First-principles data

Within B3PW91, cubic ZrBaO3 (space group Pm-3m) (+2% [001] uniaxial strain, lateral dimensions fixed) is found to have a calculated energy band gap of 4.8 eV. Measurements on unstrained ZrBaO3 (cubic perovskite, Pm-3m) find a band gap of 5.33 eV.

Within DFT-PBEsol, NbZnF6 (space group P312) (under biaxial strain of +0.8% in the (0001) plane) is found to have a calculated energy band gap of 0.0 eV.

Within DFT-HSE06, ErGeS (space group P4/nmm) is found to have a calculated energy band gap of 0.0 eV.

Within DFT-HSE06, Ba2Lu2Ag2SeS5 (space group Cm) is found to have a calculated energy band gap of 1.9 eV.

Al3InN2As2 (space group P3m1) was studied in vdW-DF3-opt1, where its calculated energy band gap equals 0.0 eV.

Within DFT-HSE06, SnGeSb2S5 (space group R3m) is found to have a calculated energy band gap of 0.2 eV.

Mo2VTa (space group Cmmm) was studied in HISS, where its calculated energy band gap equals 0.0 eV.

Within DFT-HSE06, AuLaMgP2 (space group P3m1) is found to have a calculated energy band gap of 0.8 eV.